First-principles data

DD-r²SCAN predicts that the Al–F complex (Al(Zn)–F(i)) in indium gallium zinc oxide [P2/m] (ordered cation arrangement, most stable geometry at each charge q) (remark: not checked against measurements) has a relaxation volume in charge state 0 of 4.5 Å³, a slope of the defect formation energy versus biaxial strain in the (001) plane (tensile positive) for charge state 0 of -226 meV/% and a formation energy change per unit tensile strain under [100] uniaxial stress, defect charge 0 of -64 meV/%.
hybrid DFT (HSE06) predicts that the C–H complex (C(i)–H(i)) in cubic diamond (carbon) (energetically preferred configuration in each charge state) has an Ω_rel for q = -1 with E_F at the valence-band maximum of 12.8 Å³, a relaxation volume ΔV_rel of the -1 charge state, Fermi energy at the conduction band edge of 11.9 Å³, a lower bound over defect orientations of the formation energy change per unit tensile biaxial strain in the (001) plane, charge -1, Fermi level at VBM of -866 meV/%, a (dE_f/dε_∥)_max over orientations, (001) biaxial strain, tension positive, q = -1, E_F = E_VBM of -245 meV/%, a strain derivative of the defect formation energy for uniaxial stress along [110] (tensile strain positive), charge state -1, E_F at the VBM, minimum over defect orientations of -451 meV/% and a max. dE_f/dε over orientations (uniaxial stress ∥ [110], tensile ε > 0, q = -1, E_F = E_VBM) of -106 meV/%.
DFT (r2SCAN) gives interstitial Co in diamond cubic Si [Fd-3m] (in the lowest form on its migration path) (remark: a rival form or path lies close; this method missed its lab check) a relaxation volume in charge state 0 of -0.8 Å³.
DFT (r2SCAN) predicts that the Mg interstitial in gallium mononitride (in the lowest-lying minimum on its diffusion path) (remark: a rival form or path lies close; not checked against measurements) has an Ω_rel for q = +2 with E_F at the valence-band maximum of 11.5 Å³ and a relaxation volume ΔV_rel of the +2 charge state, Fermi energy at the conduction band edge of 23.0 Å³.
DFT (r2SCAN) predicts that H trapped at a vacancy of B in ZrB2 [P6/mmm] (H next to 1 B) (remark: rough, from a coarse k-mesh) has a relaxation volume of 1.6 Å³.
DD-r²SCAN predicts that an Y substitutional on Ti in anatase titanium(IV) oxide (energetically preferred configuration in each charge state) (remark: not checked against measurements) has an Ω_rel for q = -1 with E_F at the valence-band maximum of 15.4 Å³, a relaxation volume ΔV_rel of the -1 charge state, Fermi energy at the conduction band edge of 15.7 Å³, a slope of defect formation energy vs. (001) biaxial tensile strain, charge state -1, Fermi level at VBM of -182 meV/% and a dE_f/dε (uniaxial stress ∥ [100], tensile ε > 0, q = -1, E_F = E_VBM) of -73 meV/%.
DFT (r2SCAN) gives F on O's site next to N on O's site in bixbyite In2O3 [Ia-3] (in its lowest form at each charge) (remark: the pair may not be bound; not checked against measurements) an Ω_rel for q = +2 with E_F at the valence-band maximum of 5.6 Å³, a relaxation volume ΔV_rel of the +2 charge state, Fermi energy at the conduction band edge of 16.4 Å³, a lower bound over defect orientations of the formation energy change per unit tensile biaxial strain in the (001) plane, charge +2, Fermi level at VBM of -126 meV/%, a (dE_f/dε_∥)_max over orientations, (001) biaxial strain, tension positive, q = +2, E_F = E_VBM of 62 meV/%, a strain derivative of the defect formation energy for uniaxial stress along [110] (tensile strain positive), charge state +2, E_F at the VBM, minimum over defect orientations of -65 meV/% and a max. dE_f/dε over orientations (uniaxial stress ∥ [110], tensile ε > 0, q = +2, E_F = E_VBM) of 51 meV/%.
DD-r²SCAN predicts that the W–O complex (W(Hf)–O(i)) in hafnium zirconate [Pc] (chemically ordered alloy, most stable configuration at every charge state) (remark: not checked against measurements) has an Ω_rel for q = +2 with E_F at the valence-band maximum of 1.7 Å³, a relaxation volume ΔV_rel of the +2 charge state, Fermi energy at the conduction band edge of 6.0 Å³, a slope of defect formation energy vs. (001) biaxial tensile strain, charge state +2, Fermi level at VBM of 47 meV/% and a dE_f/dε (uniaxial stress ∥ [100], tensile ε > 0, q = +2, E_F = E_VBM) of -56 meV/%.
DD-r²SCAN gives an As substitutional on Zr in monoclinic zirconium oxide [P21/c] (energetically preferred configuration in each charge state) (remark: not checked against measurements) an Ω_rel for q = +1 with E_F at the valence-band maximum of -4.1 Å³, a relaxation volume ΔV_rel of the +1 charge state, Fermi energy at the conduction band edge of -3.8 Å³, a slope of defect formation energy vs. (001) biaxial tensile strain, charge state +1, Fermi level at VBM of 271 meV/% and a dE_f/dε (uniaxial stress ∥ [100], tensile ε > 0, q = +1, E_F = E_VBM) of 65 meV/%.
hybrid DFT (HSE06) predicts that the Mg–vacancy complex (Mg(Al)–V(O)) in α-aluminium oxide [R-3c] (energetically preferred configuration in each charge state) (remark: not checked against measurements) has an Ω_rel for q = -1 with E_F at the valence-band maximum of 3.1 Å³, a relaxation volume ΔV_rel of the -1 charge state, Fermi energy at the conduction band edge of -5.2 Å³, a slope of defect formation energy vs. (001) biaxial tensile strain, charge state -1, Fermi level at VBM of -167 meV/%, a strain derivative of the defect formation energy for uniaxial stress along [100] (tensile strain positive), charge state -1, E_F at the VBM, minimum over defect orientations of -68 meV/% and a max. dE_f/dε over orientations (uniaxial stress ∥ [100], tensile ε > 0, q = -1, E_F = E_VBM) of -51 meV/%.
hybrid DFT (HSE06) gives the Li–O complex (Li(Al)–O(N)) in aluminium nitride (energetically preferred configuration in each charge state) (remark: the spin is unsure; not checked against measurements) an Ω_rel for q = +1 with E_F at the valence-band maximum of 2.8 Å³, a relaxation volume ΔV_rel of the +1 charge state, Fermi energy at the conduction band edge of 9.8 Å³, a slope of defect formation energy vs. (001) biaxial tensile strain, charge state +1, Fermi level at VBM of 16 meV/%, a strain derivative of the defect formation energy for uniaxial stress along [100] (tensile strain positive), charge state +1, E_F at the VBM, minimum over defect orientations of -8 meV/% and a max. dE_f/dε over orientations (uniaxial stress ∥ [100], tensile ε > 0, q = +1, E_F = E_VBM) of 33 meV/%.
hybrid DFT (HSE06) gives the F interstitial in alpha-quartz germanium oxide [P3121] (in the lowest-lying minimum on its diffusion path) (remark: a rival form or path lies close; not checked against measurements) an Ω_rel for q = -1 with E_F at the valence-band maximum of 14.6 Å³ and a relaxation volume ΔV_rel of the -1 charge state, Fermi energy at the conduction band edge of 5.6 Å³.